DFT results

splitting of surface-bound HCOOH into surface-bound CHOH and O on the rhodium (111) surface already carrying 1.9 cyclopentadienyl ligands per square nanometer, supercell area of 1.57 nm² by harmonic transition-state theory on RPBE//rev-vdW-DF2 => log10 of the site-normalized backward rate constant in s⁻¹ at unit coverages, 300 °C 6.6